Within r²SCAN, a Zn atom (neighbours O at 1.93, 1.97, 1.98 and 2.04 Å; nearest metal Ga at 2.88 Å) in amorphous InGaZnO4 (cooled at 270 K/ps) (defect-free, quenched sample 5) (remark: not checked against measurements; a learned potential made the glass) is found to have an initial-state ΔBE(Zn 1s) vs. the Zn mean in the defect-free film of 0.59 eV.
A Zn atom (bonded to 4 O; 3.87 Å from the defect) at interstitial H (charge -1; as a hydroxyl; nearest metals Zn at 2.6 Å, In at 2.7 Å, In at 2.8 Å, Zn at 2.9 Å and Zn at 2.9 Å) in amorphous In-Zn oxide (In:Zn = 1:3) was studied in r²SCAN (remark: not checked against measurements; a learned potential made the glass; it may ionize in a larger cell; metals trap two of the electrons, and in HSE06 such forms are almost never as stable as charge +1; without the cell's charged background, about 0.2 eV higher per unit of positive charge; with the core hole its sign may differ), where its initial-state ΔBE(Zn 1s) vs. the Zn mean in the defect-free film equals -0.21 eV and its initial-state Zn 1s core-level binding energy shift relative to the same atom in the defect-free structure equals -0.01 eV.